First-principles data

GGA-PBEsol gives AlRuAs (space group P4/nmm) (on the lattice of MgRuAs) an out-of-plane (c-axis) ρλ product of 26.01 10⁻¹⁶ Ω m².
PBEsol+D3(BJ) gives sodium thallium sulfide (NaTlS) (space group P3m1, #156) an electron effective mass of 0.38 m0.
r²SCAN predicts that Sn3PbSi2 (space group Imm2) (+2.4% biaxial strain in the (100) plane) has a mean density of states in a window of roughly ±0.2 eV centred on EF of 0.103 states/eV per atom, an E_strained − E_unstrained of 10.64 meV atom⁻¹ and a mean biaxial stress (tension positive) of 2.184 GPa.
evGW0@r2SCAN gives CsHO (space group Cmc21) (-1.5% biaxial strain in the (001) plane) a calculated bandgap of 6.67 eV.
GGA-PBEsol predicts that CaNPZn (space group P4/nmm, #129) (on the lattice of CaNiPN) has a mean density of states in a window of roughly ±0.2 eV centred on EF of 0.184 states/eV per atom.
r²SCAN gives Cu2CoBr4 (space group I-42m) (remark: doubtful: two programs disagree under PBEsol) an electron effective mass of 4.73 m0.
PBEsol+DMFT gives VPt2 (space group I4/mmm) a largest long-lived d-shell local moment in the paramagnetic state of 0.393 μB, a max. instantaneous d moment of 1.849 μB and a quasi-particle mass in units of the bare band mass of 1.321.
WC predicts that lanthanum cobalt antimonide (LaCo₂Sb₂) (space group Fmmm, #69) has a mean density of states in a window of roughly ±0.4 eV centred on EF of 0.731 states/eV per atom, a spin polarisation near the Fermi level of -33.48 % and a highest spin magnetic moment among all atomic sites of 0.883 μB.
GGA-PBEsol predicts that AlB₂InPSb₃ (space group Pmm2, #25) has a mean atomic volume of 22.1 Å3/atom.
HSE predicts that C11b Cr2Al (space group I4/mmm) (+1.6% biaxial strain in the (110) plane, other dimensions held) has a mean density of states in a window of roughly ±0.2 eV centred on EF of 0.459 states/eV per atom, an average vF of 4.971 10⁵ m/s, an E_strained − E_unstrained of 9.240 meV atom⁻¹ and a mean biaxial stress (tension positive) of 7.277 GPa.
optB88-vdW gives rock-salt HfN (space group Fm-3m) (+1.6% uniaxial strain along [111]) a mean density of states in a window of roughly ±0.2 eV centred on EF of 0.309 states/eV per atom, an average vF of 10.50 10⁵ m/s, an E_strained − E_unstrained of 2.779 meV atom⁻¹ and a uniaxial normal stress (compression negative) of 4.849 GPa.
GGA-PBEsol gives Zr2N (space group P-31m) (on the lattice of Zr2O) a mean density of states in a window of roughly ±0.2 eV centred on EF of 0.879 states/eV per atom.
PET-OMat-S (machine-learned potential) predicts that In₆S₁₂Te (space group R-3, #148) (remark: doubtful: it relaxed to a cell whose proportions differ from the given one's by over 8%; without LO-TO splitting) has a highest phonon wavenumber at q = 0 (without LO–TO splitting) of 299 1/cm.
PBEsol+D3(BJ) gives Au4SrAs2 (space group R-3m) (remark: doubtful: it includes the strain energy of another functional's geometry) a ΔEf of -0.28 eV/atom.
PBEsol+D3(BJ) gives GeO₆SiSr₂ (space group P2₁, #4) (remark: doubtful: it includes the strain energy of another functional's geometry) a ΔEf of -2.71 eV/atom.
r²SCAN gives intermetallic W₂Cu₃Zn (space group P4/mmm, #123) (remark: doubtful: two programs disagree under PBEsol) a direction-averaged ρλ of 9.691 10⁻¹⁶ Ω m² and an out-of-plane (c-axis) ρλ product of 17.05 10⁻¹⁶ Ω m².